Calculated properties

crystal  symmetry  system  method  remark  result
La2NiSiS6  P4/mmm  -  PET-OMat-S (machine-learned potential)  -  formation energy -1.11 eV/atom
Hf2CN  R-3m  -3% biaxial strain in the (0001) plane  GGA-PBEsol  doubtful  elastic strain energy 40.21 meV per atom
Ti2SiGe  Pmmm  +1% biaxial strain in the (001) plane  r²SCAN  -  volume per atom 15.3 Å3/atom
Ag2InGaS4  I-4  +1.8% shear strain between [001] and [100]  HSE06@PBE  -  computed minimum direct energy gap 1.657 eV